r²SCAN predicts that a defect pair of Hf substituting for Y and an O interstitial in cubic Y2O3 in Ia-3 (charge -2, C1 symmetry, local vibrational mode: the 3rd highest of 3, mostly of atoms other than the defect's O) (remark: its lab check passed, but had no case like this; may lie within the host's longitudinal optical band) has a ν_harm(¹⁸O) − ν_harm(¹⁶O) for isotopic substitution of the defect O of -0.8 cm⁻¹.